First-principles data

compound & symmetry & functional & largest ω_LO among the polar modes [cm⁻¹] \\
\hline
CaNb3O8 & Cm, no. 8 & PBEsol+U & 970 \\
Mg2Ga2Te2S3 & P-3m1, no. 164 & r²SCAN and r²SCAN+rVV10 & 445 \\
CuGa4AlTe8 & P-42m, no. 111 & r²SCAN and r²SCAN+rVV10 & 323 \\
LiUO2(AsO4)·4H2O & P4/n, no. 85 & r²SCAN and r²SCAN+rVV10 & 3522 \\
vanadium dioxide & Pnma, no. 62 & r²SCAN+U and HSE06 & 966 \\
BiNiTaO6 & P4_2nm, no. 102 & r²SCAN+U and HSE06 & 787 \\
tetragonal ruthenium sesquisilicide & P-4c2, no. 116 & DFT-r2SCAN & 527 \\
Cu3NbSeS3 & R3m, no. 160 & DFT-r2SCAN & 437 \\